Computed values

Compound  Space group  System  Method  Remark  Result
aqueous scission of the silicon–oxygen bond in Si(OSiH3)(OH)F-OSiH3 (a molecular model for SiO2) by H3PO4 in the presence of H3O⁺  -  3 more waters included explicitly, 1 mol dm⁻³ etchant with its components already associated, proceeds associatively  ωB97M-V/C-PCM//B3LYP-D4  this method missed its lab check  largest free energy barrier at 25 °C measured from the reactants or any preceding minimum 86.4 kJ mol⁻¹; log₁₀(k_TST/s⁻¹) per bond (25 °C, [preassociated etchant] = 1 M) -2.3
an α-In2Se3-type monolayer of In2S2Se (S-In-Se-In-S from the bottom)  -  uniform polarization reversal at fixed lattice, at the transition state  r²SCAN+rVV10  not checked against measurements  min. In-S bond length (In CN 4) 2.50 Å; d_max(In–S) for 4-coordinated In 2.54 Å; r(In–Se) at the 4-coordinate In site 2.51 Å; min. In-S bond length (In CN 6) 2.53 Å; d_max(In–S) for 6-coordinated In 2.56 Å; min. In-Se bond length (In CN 6) 2.81 Å
SiFN(CH3)2* → SiN(CH3)2* + F* on the Ni/Si-terminated NiSi(010) surface (lattice parameters b < a < c)  -  -  r²SCAN+rVV10//rev-vdW-DF2  not checked against measurements  reaction energy for separately adsorbed reactants and products 0.08 eV
Si2Ti  Fddd  free-standing (111) nanofilm (thickness 0.87 nm), cell setting a shortest and c longest, 14 layers thick, Si termination top and bottom with the cut 0.28 Å above the next Si layer, ordered adsorbed O at 4.4 nm⁻² on the top side only, 300 K, current flowing along [1-10], decomposed by projecting onto atomic spheres  DFT-r2SCAN  partly reconstructed from the ideal cut  G_ads/G_total (ballistic, adsorbed O) 1.5 %; fraction of the ballistic conductance carried by layer 1 from the top (Si) 2.0 %; fraction of the ballistic conductance carried by layer 2 from the top (Si) 2.8 %; fraction of the ballistic conductance carried by layer 3 from the top (Si) 3.8 %; fraction of the ballistic conductance carried by layer 4 from the top (Ti) 17.7 %; fraction of the ballistic conductance carried by layer 5 from the top (Ti) 16.4 %
single-layer WS2 nanosheet  -  one impact of a neutral 25 eV H atom, perpendicular impact, aimed 0.49 Å laterally from a surface S at the very top and 1.42 Å from a W atom 1.6 Å beneath the top, 0 K slab  r²SCAN molecular dynamics  the pseudopotentials make the closest collision's repulsion too low; one trajectory, not a mean  E_kin of the remaining atoms at the final time step (600 fs) 4.64 eV; increase in potential energy at the end of the 600 fs run 5.40 eV; energy dissipated by the damping representing the surrounding solid by the end of the 600 fs run 0.80 eV
hydrogenated a-SiCN containing 21 atom % H (Si46N32C26H28 supercell)  -  reaction Si-N + H2 → Si-H + H-N of one molecule with one Si-N bond, at one 1.74 Å bond picked as typical, with the attacked Si bonded to 2 N and 2 C, and the leaving N to 3 Si at angles of 90° and 129° to the bond, with the molecule beside it, before it reacts  r²SCAN+rVV10  the glass is a bond-switching model  attacked-Si Bader charge 2.96 e; Bader effective charge of the departing N atom -2.31 e; Bader effective charge of the attacking H atom from the molecule -0.01 e; partial charge (Bader) on the transferred H -0.04 e
low-density amorphous structure of InGaZnO4 at 5.24 grams per cubic centimetre  -  O atom (neighbours Ga at 1.81 Å (which has 4 O), Zn at 1.87 Å (3 O), Zn at 1.98 Å (4 O)), sample 6, generated by quenching, no defect introduced, smeared by 1 eV, energy axis anchored to the peak position measured for ZnO  LAK with a full core hole on r²SCAN geometries  such values missed their lab check; a learned potential made the glass  X-ray absorption onset E_onset at the O K edge (0.25 Mb criterion) 531.93 eV; centre of gravity of the oxygen K-edge X-ray absorption spectrum over 528–548 eV 538.37 eV; O K-edge NEXAFS peak position (1st of 3) 534.1 eV; energy position of oxygen K-edge XANES peak 2 of 3 536.0 eV; energy position of peak 3 of 3 in the O K-edge absorption spectrum 539.2 eV
Ni-for-Al substitution at the Σ3 (112)[1-10] STGB of L1₂-ordered Al3Sc  -  1.22 solutes per nm² of boundary  PBEsol + Landauer transport  the same calculation in r2SCAN missed its lab check on pure metals' clean boundaries; may not be converged  increase in resistance-area product over the clean boundary 0.32 fΩ m²; RA product 2.05 fΩ m²; 1 − T̄ (T̄ = mean electron transmission probability) 53.6 %; G/A (Landauer) 0.2616 ×10¹⁵ S/m²
B at the fcc Au Σ5 (210)[001] symmetric tilt GB  -  one segregated atom for every 0.76 nm² of boundary  RPBE  only its sign in r2SCAN was checked against measurements  Rice-Wang change in work of separation per solute atom, solute left in its as-cleaved position (negative if embrittling) -0.15 eV
clean rhodium (111) surface  -  ordered monolayer of the alkyne C10H18 (R-C≡CH → RCC* + ½ H2, R = octyl)  r²SCAN+rVV10 on rev-vdW-DF2 geometries  not checked against measurements; a small difference, which magnifies errors  reaction energy per additional molecule as coverage goes from 4.02 to 4.60 nm⁻² (negative if favourable) -2.3 eV; reaction energy per additional molecule as coverage goes from 4.60 to 5.36 nm⁻² (negative if favourable) -2.3 eV
amorphous In-Ga-Zn oxide (In:Ga:Zn = 1:2:1)  -  O atom (of a hydroxyl; neighbours Ga at 1.90 Å (which has 4 O), Ga at 1.95 Å (5 O); H at 0.967 Å; 0.97 Å from the defect) at interstitial H (charge +1; as a hydroxyl; nearest metals Ga at 2.4 Å, Ga at 2.5 Å, Zn at 2.9 Å, In at 3.1 Å and Ga at 3.2 Å)  DFT-r2SCAN  such values missed their lab check; a learned potential made the glass; the sign means little, as η is near 1  C_Q(¹⁷O) 7.31 MHz; electric-field-gradient (EFG) asymmetry η 0.93
rearranged form of fluorinated α-Al2O3(1-102), with terminal F and bridging F, after replacing 2.5 O per nm² by 2 F each  -  reaction O(surface) + 2 HF(g) → 2 F(surface) + H2O(g), in-plane supercell area: 1.22 nm2  RPA@PBEsol//r²SCAN+rVV10  not checked against measurements; a rebuilt layer, which a real surface needn't reach  cumulative average reaction energy up to this coverage, starting from zero -1.67 eV
Cl solute atom at a CSL interface of Cu(111) and Mo(110)  -  area per solute 1.11 nm², surface cell ratio 10:8, relative rotation 5.3°, residual Mo strain 0.3% / -1.7%  DFT-PBEsol  not checked against measurements; an idealized interface, with no sites tried inside the Mo  segregation energy at the most stable site, relative to a substitutional site in bulk Cu (negative = favorable segregation) -0.52 eV
diffusion of the interstitial H along the coincidence interface of B20 CoSi(001) with Ti-terminated TiN(111)  -  6:15 coincidence cell, rotation angle 0°, TiN strained by 1.5% and -2.4%  DFT-PBEsol  the same calculation in r2SCAN missed its lab check; an idealized interface; not relaxed in its magnetic state; the interface was relaxed in a higher electronic state  defect segregation energy, E_seg, from the CoSi bulk to the boundary (negative for attraction) -1.05 eV
clean aluminum (111) surface  -  ordered monolayer of the alkyne C6H10 (R-C≡CH → RCC* + ½ H2, R = butyl), packing density 3.63 molecules/nm², 1 per supercell  r²SCAN+rVV10 on rev-vdW-DF2 geometries  this kind of calculation missed its lab check; such changes were mostly too negative; a thicker slab binds a little more weakly  ΔΦ -1.22 eV
NZr  Fm-3m  unsupported Ø 1.03 nm nanowire with [100] axial orientation, made, wire stoichiometry Zr16N16, 32 atoms in the 1D unit cell  DFT-r2SCAN  not checked against measurements  energy ΔE above the bulk crystalline phase (T = 0 K) 0.560 eV/atom; energy relative to bulk, normalised to the nominal surface area (T = 0 K) 1.93 J/m2
Si_Hf at the 180° domain wall on (010) in polar orthorhombic HfO2 (space group Pca2_1)  -  same tetragonal pattern either side, aligned polar layers, biaxial strain of +1% across the polar axis, charge state 0, defect position (0, 0, 0) relative to the non-polar parent cell, one defect per 53 Å² of wall  r²SCAN+rVV10  -  minimum Si bond length at the lowest-energy domain-wall site 1.67 Å; QTAIM (Bader) net charge of Si at its lowest-energy position at the domain wall 3.30 e; minimum Si bond length in the lower-energy domain 1.72 Å; Bader charge on Si in the energetically favoured domain 3.29 e
β-Ga2O3  C2/m  Ge_Ga–Fe_Ga pair, charge +1, spin 5/2, on the Ga site with 4 O at a mean 1.84 Å and the Ga site with 6 O at a mean 2.00 Å, about C1 symmetry, nucleus: O with 3 Ga at 1.85 to 2.09 Å and 1 Fe at 2.10 Å, 2.1 Å from the atom with the most spin  DD-PBE0 on HSE06 geometries  -  isotropic ¹⁷O hyperfine constant A_iso -9.68 MHz; anisotropic ¹⁷O hyperfine coupling constant b (A∥ = a + 2b) -2.62 MHz; ¹⁷O quadrupolar coupling constant C_Q -2.76 MHz; spin-up minus spin-down electron count in the atom's Voronoi cell 0.073 electrons
4H-SiC(0001) with 1 ML H (one per top Si)  -  reaction Si-H* + InMe3 → Si-InMe2* + CH4 (ligand exchange on a hydrogen-ended surface), computational cell spanning 0.98 nm^2  transition-state theory on HSE06-D3(BJ)//r²SCAN+rVV10  not checked against measurements; on the hexagonally stacked one of this polytype's two terraces  log10(r/s⁻¹) per free site from the gas at 1 Torr and 100 °C -16.1; log10(r/s⁻¹) per free site from the gas at 1 Torr and 200 °C -12.7; log10(r/s⁻¹) per free site from the gas at 1 Torr and 300 °C -10.5; log10(r/s⁻¹) per free site from the gas at 1 Torr and 400 °C -8.9; log10 surface reaction rate constant (s⁻¹, from the adsorbed state, 100 °C) -10.6; log10 surface reaction rate constant (s⁻¹, from the adsorbed state, 200 °C) -5.7
Cu_Co at the Si-terminated CoSi2(111)/Si-terminated 3C-SiC(111) coincidence interface  -  one solute atom per 1.10 nm², with SiC strained 1.5% and 1.5% to fit a 9:13 surface-cell match at 13.9° rotation  DFT-PBEsol  not checked against measurements; an idealized interface, with no sites tried inside the SiC  ΔE_seg for the lowest-energy segregation site, bulk CoSi2 substitutional reference (negative = attractive) -0.31 eV
bare Mo(110) surface  -  N atom (bonded to H and 2 C, and to Mo of the surface) of intact adsorbed HNEt2, surface concentration Γ = 0.89 nm⁻²  r²SCAN+rVV10  -  nitrogen–hydrogen bond length 1.02 Å; length of the shortest nitrogen–carbon bond 1.48 Å; length of the longest nitrogen–carbon bond 1.49 Å; N–Mo bond length to the surface 2.33 Å; height z (z = 0 at the top heavy atom of the adsorbate-free surface) 2.4 Å
monoclinic HfO2  -  Si_Hf–F_O pair, charge 0, spin 1/2, on the O site with 3 Hf at a mean 2.08 Å, about C1 symmetry, nucleus: Si with 3 O at 1.68 to 1.72 Å, part of the defect and with the most spin  DD-PBE0 on HSE06 geometries  -  spin-up minus spin-down electron count in the atom's Voronoi cell 0.594 electrons
amorphous In-Ga-O with In:Ga = 1:5  -  Ga atom (bonded to 4 O; 2.89 Å from the defect) at interstitial H (charge -1; as a hydroxyl; nearest metals Ga at 2.4 Å, In at 2.6 Å, Ga at 2.7 Å, Ga at 2.9 Å and Ga at 2.9 Å)  HSE06 on r²SCAN geometries  such values missed their lab check; a learned potential made the glass; metals trap two of the electrons, and in HSE06 such forms are almost never as stable as charge +1  ⁷¹Ga quadrupolar coupling constant C_Q 30.6 MHz
Sb on Ta's site in amorphous Ir45Ta55  -  mean over sites  PBEsol on r²SCAN geometries  not checked against measurements; a learned potential made the glass; only 2 sites gave a value  energy of substitution with Sb and Ta chemical potentials taken from the bulk elements 0.91 eV